* gaseous MoOF3, name: trifluorooxomolybdenum: ωB97M-V//ωB97X-D3(BJ) Mo 4d AO contribution to the excess-electron MO (optimized anion) 64 %, F 2p AO contribution to the excess-electron MO (optimized anion) 13 %, O 2p AO contribution to the excess-electron MO (optimized anion) 10 %, Mo 5s AO contribution to the excess-electron MO (optimized anion) 8 %, contribution from outside the free atoms' occupied shells to the extra electron's orbital in the optimised anion 5 %, root-mean-square (RMS) radius of the orbital occupied by the extra electron in the geometry-optimized anion 1.4 Å
* the gas-phase reaction Al(CH3CH(CH3)O)(N(CH3)2)2 → Al(CH3CH(CH2)O)(N(CH3)2) + HN(CH3)2: ωB97M(2)//PBE0-D3(BJ) (remark: not checked against measurements) heat of reaction, ΔH, at 298 K 170.7 kJ/mol
* an isolated pair of neutral Pd and Ta atoms, lowest electronic state found, spin-unrestricted: scalar-relativistic r²SCAN (remark: spin-contaminated, so the true ground state's may differ) N↑ − N↓ at 0.8 Å separation 3
* CO adsorbed on TiN(111), with a full layer of NH in the places of the next N, coverage 1.08 per nm², intact: vdW-DF2 (remark: an idealized termination; a bond of the surface opens) length of the shortest adsorbate-to-surface C-N bond 1.22 Å
* amorphous indium zinc oxide with an atomic In:Zn ratio of 1:3, Zn atom (neighbours O at 1.94, 1.94 and 1.98 Å; nearest metal Zn at 2.93 Å; 1.85 Å from the defect) with the most spin in its sphere at an O vacancy (charge +1; the missing O was bonded to 1 In and 3 Zn; nearest metals Zn at 1.9 Å, Zn at 2.0 Å, Zn at 2.4 Å, In at 2.6 Å and Zn at 3.1 Å): LAK on r²SCAN geometries (remark: a learned potential made the glass; it may ionize in a larger cell; this form is never the stable one in HSE06) s-projected atomic spin population (PAW sphere) 0.036 electrons, p-orbital spin population in the atom's PAW sphere 0.034 electrons, d component of the site-projected spin magnetisation (PAW sphere) 0.005 electrons
* Ru(0001) (clean surface), surface Ru atom (bonded to H and 9 Ru; level with the adsorbate-free surface's top heavy atom; one of 3 alike) beside reacted HI (split into I (on Ru) and H (on Ru)), surface concentration Γ = 0.99 nm⁻²: r²SCAN ΔSCF on r²SCAN+rVV10 geometries (remark: its lab check passed, but had no case like this; other products may be lower) Ru 3d5/2 binding energy (referenced to the Fermi level, calibrated to one measured line) 279.70 eV, Ru 3d5/2 binding energy shift relative to the substrate peak -0.29 eV, Ru 3d5/2 CLS in the initial-state approximation, relative to the substrate peak -0.23 eV, final-state term of ΔEB(Ru 3d5/2) relative to the substrate peak -0.06 eV
* gaseous Ru(tBu-dad)⁻, anion of: (1,4-di-tert-butyl-1,4-diazabutadiene)ruthenium: ωB97M-V//ωB97X-D3(BJ) spin multiplicity of the ground state 2
* wurtzite AlN co-doped with Mg on 8.33% of cation sites and O on 8.33% of anion sites, relaxed lattice parameters and positions (zero stress), one Al44Mg4N44O4 SQS, no configurational averaging: HSE06 hybrid DFT stiffened longitudinal acoustic velocity along c 10.78 km/s
* Ca/Nb co-doped tetragonal ZrO2 (P42/nmc) with 3.12% Ca and 6.25% Nb on the cation sites, relaxed lattice parameters and positions (zero stress), one Zr29Nb2CaO64 SQS, no configurational averaging: DFT-LDA (remark: not checked against measurements) shortest cell edge in the pseudocubic setting 5.041 Å, intermediate pseudocubic lattice constant 5.041 Å, largest pseudocubic lattice parameter 5.098 Å
* Mo(PF3)3 adsorbed on Mo/N-terminated β-Mo2N(001): r²SCAN+rVV10//rev-vdW-DF2 (remark: the same calculation in rev-vdW-DF2 missed its lab check) ΔE_form (ref. Mo(s), HF(g), PH3(g), H2(g)) -8.15 eV
* bare W(110) slab, reaction MoOCl4 → MoOCl3* + Cl* at a full inhibitor layer of (dimethylamino)trimethylsilane (bound by SiMe3(NMe2) → SiC5H14N* + ½ H2; 2.0 per nm²), less one molecule per cell,, simulation cell cross-section 1.48 nm²: optB88-vdW//r²SCAN+rVV10 (remark: not checked against measurements) reaction energy with the products still adsorbed, referenced to the separated reactants -6.56 eV
* pseudomorphic V on Os(0001): r²SCAN+rVV10 (remark: this method missed its lab check on wetting) energy cost per film atom of growing monolayer 1 from strain-free bulk metal (negative when wetting is favoured) -0.16 eV, differential formation energy per atom of monolayer 2 (reference: unstrained bulk metal) -0.12 eV, differential formation energy per atom of monolayer 3 (reference: unstrained bulk metal) 0.09 eV, difference in surface energy between the 1 ML-covered and clean substrate, film atoms referenced to the bulk metal -0.39 J/m2, Eb per atom at 1 ML vs. free atoms (positive = bound) 5.07 eV, energy per atom to bury the first monolayer beneath the top substrate layer -0.37 eV
* bixbyite In2O3 (Ia-3), Cu replacing In, indium site of S6 point symmetry, charge q = +2, scattering from mobile carriers omitted, [defect] = 1 × 10²⁶ m⁻³: PBEsol (partly with r²SCAN force constants) + T-matrix and Boltzmann transport (remark: the same calculation in r2SCAN missed its lab check on dopants that give free carriers; the defect's scattering is probably a little low; sensitive to a small gap between the defect's levels) lattice thermal conductivity κL at room temperature including only the force-constant perturbation of the defect 11.7 W/(m·K)
* N(CH3)2(ads) → CH3NCH2(ads) + H(ads) on Si-terminated IrSi(011) (axes b < a < c): r²SCAN+rVV10//rev-vdW-DF2 (remark: not checked against measurements) energy of reaction with all species adsorbed separately 0.13 eV
* amorphous phase of In-Ga-Zn-O with 2:1:2 cation stoichiometry, Zn atom (bonded to 4 O; 3.68 Å from the defect) at an O vacancy (charge +2; the missing O was bonded to 1 Ga and 3 Zn; nearest metals Ga at 2.1 Å, Zn at 2.2 Å, Zn at 2.3 Å, Zn at 2.7 Å and Zn at 3.2 Å): r2SCAN meta-GGA (remark: not checked against measurements; a learned potential made the glass; includes a lasting rearrangement of the glass; without the cell's charged background, about 0.2 eV higher per unit of positive charge; with the core hole its sign may differ) initial-state Zn 1s core-level binding energy shift relative to the Zn average in the defect-free film 0.14 eV, change in the atom's initial-state Zn 1s binding energy on introducing the defect 0.10 eV
* bulk diffusion of H in fcc Rh: RPBE (remark: the same calculation in r2SCAN missed its lab check) energy of H in the substitutional position above its ground-state configuration there 1.29 eV, excess energy of H on an interstitial site over the most favorable H configuration there 0.00 eV
* Al3Ta (I4/mmm), off-center Cl on Al's site, the 4d Al site, D022 structure: LAK + defect scattering theory (remark: not checked against measurements; only the initial slope, as a whole at.% may add far less; spin-orbit coupling would change it) direction-averaged residual resistivity per atomic percent in the dilute limit 172 μΩ cm per at.%
* W_3 cluster adsorbed on Mo(110), lowest total energy among the structures sampled, no cluster-surface reaction: RPBE (remark: the same calculation in r2SCAN+rVV10 missed its lab check) average adatom–adatom binding energy per atom of the cluster, isolated-adatom reference (positive = attractive) 0.33 eV, energy to remove one atom from the cluster as an isolated adatom 0.54 eV, formation energy per atom relative to the bulk metal 1.24 eV, energy released per atom on forming the adsorbed cluster from free gas-phase atoms (positive if exothermic) 6.42 eV
* CoSi (P213), randomly placed C atoms on Si sites, 3.1 per 100 lattice sites, or 6% of the Si sites: GGA-PBEsol RMS atomic displacement from lattice sites 0.12 Å, largest principal strain against the perfect crystal at equal volume (in any cell, uncertain by up to 2 points) 0.8 %
* removal of one oxygen atom from an isolated VOCl molecule to leave VCl: CCSD(T)//ωB97X-D3(BJ) (remark: not checked against measurements; some of this molecule's thresholds have a large triples correction) bond dissociation energy at 0 K 6.80 eV
* gaseous ZrCl(OMe), name: chloro(methoxo)zirconium: CCSD(T)//ωB97X-D3(BJ) (remark: not checked against measurements; a ground state's spin is unsure) adiabatic IP 6.45 eV, VEA 1.02 eV, EA (adiabatic) 1.17 eV
* gas-phase dissociative ionization e⁻ + ZrCpF3 → ZrCpF2⁺ + F + 2 e⁻: PBE0-D3(BJ)//ωB97X-D3(BJ) (remark: not checked against measurements) 0 K thermochemical threshold energy 13.06 eV
* freestanding (001)-oriented monoclinic Hf0.5Zr0.5O2 (P21/c) thin film with a thickness of 6 cation layers, 1 additional O incorporated as peroxide at each surface, cell area 27 Å², Hf and Zr on alternating atomic planes: r²SCAN+rVV10 (remark: not checked against measurements) mean bond length of peroxide O bound to 2 cations (at the face with the lower vacuum level) 2.21 Å, mean Bader charge of peroxide O bound to 2 cations (at the face with the lower vacuum level) -0.68 e
* β-Ga2O3 (C2/m), Ag replacing Ga, Ga site with 6 O ligands, mean bond length 2.00 Å, net spin moment 1 μB when the charge is -1 and 0 μB when it is -2: DD-r²SCAN (remark: the host also self-traps holes; from an extrapolated curve; such barriers missed their lab check, and real ones can be far lower) classical h⁺ capture barrier (CCD curve crossing, q_initial = -2) 2.03 eV
* cubic MgAg2Cd intermetallic (Fm-3m), relaxed using the r2SCAN functional: GGA-PBEsol specific Sharvin conductance, (001) plane 0.803 ×10¹⁵ S/m², specific Sharvin conductance, (110) plane 0.786 ×10¹⁵ S/m², specific Sharvin conductance, (111) plane 0.825 ×10¹⁵ S/m²
* Si-rich a-SiN:H with 13 at.% H (Si52N56H16 model), reaction Si-N + H2O → Si-OH + H-N of one molecule with one Si-N bond, at one 1.73 Å bond picked as typical, with the attacked Si bonded to 1 H, 2 N and 1 Si, and the leaving N to 3 Si at angles of 108° and 127° to the bond, with the molecule beside it, before it reacts: r²SCAN+rVV10 (remark: the glass is a bond-switching model; other bonds change too) internuclear distance r between the attacked silicon and the leaving nitrogen 1.73 Å, interatomic distance from the attacked Si center to the O of the reacting molecule 4.16 Å, distance d(O–H) between the molecule's O and the H being transferred 0.97 Å, distance d(N–H) between the leaving and transferred atoms 4.72 Å
* hydrogen-terminated Si(001)-2×1 surface with an in-plane strain of −1.5%, neutral Sn atom on Si's site, slab area 2.29 nm² per cell: r²SCAN+rVV10 (remark: this method missed its lab check) segregation energy from the ninth atomic layer to the sixth atomic layer (negative if favourable) -0.01 eV
* an isolated pair of neutral Ag and Sb atoms, lowest electronic state found, positive if the Sb end is positive: scalar-relativistic r²SCAN dipole at 0.35 Å internuclear separation -1.70 D, dipole at 0.4 Å internuclear separation -1.92 D, dipole at 0.45 Å internuclear separation -2.22 D, dipole at 0.5 Å internuclear separation -2.77 D, dipole at 0.6 Å internuclear separation 1.45 D, dipole at 0.7 Å internuclear separation 1.09 D
* Si(100)-(2×1):H, one H per surface dimer atom, reaction Si-H* + SiPh(OMe)3 → Si-SiPh(OMe)2* + MeOH (ligand exchange on a hydrogen-ended surface), periodic surface cell, 1.18 nm²: r²SCAN+rVV10 (remark: not checked against measurements) adsorption energy before reaction, E(adsorbed) − E(separated) -0.51 eV, net reaction energy including product desorption, from separated reactants to separated products 0.61 eV, ΔE_rxn from the separated reactants to the adsorbed products, prior to desorption 0.27 eV, desorption energy E_des (gaseous product) 0.34 eV
* hexagonal Zr5Sb3Se (P63/mcm), relaxed using the r2SCAN functional: r²SCAN with spin–orbit coupling specific Sharvin conductance, (0001) plane 0.427 ×10¹⁵ S/m², specific Sharvin conductance, (10-10) plane 0.291 ×10¹⁵ S/m², specific Sharvin conductance, (11-20) plane 0.294 ×10¹⁵ S/m², specific Sharvin conductance, (10-11) plane 0.388 ×10¹⁵ S/m²
* the gas-phase reaction ZrBr(NMe2)3 → ZrBr(NMe2)2 + NMe2: r²SCAN-D4//PBE0-D3(BJ) (remark: not checked against measurements) bond dissociation enthalpy (BDE) at 298 K 355.3 kJ/mol
* two-atom system of uncharged Sr and Hg in free space, unrestricted formalism, lowest electronic state obtained: scalar-relativistic r²SCAN mean-square total spin ⟨S²⟩ at a distance of 2.4 Å 2.01, mean-square total spin ⟨S²⟩ at a distance of 2.6 Å 0.00, mean-square total spin ⟨S²⟩ at a distance of 2.8 Å 0.00, mean-square total spin ⟨S²⟩ at a distance of 3 Å 0.00, mean-square total spin ⟨S²⟩ at a distance of 3.25 Å 0.00, mean-square total spin ⟨S²⟩ at a distance of 3.5 Å 0.00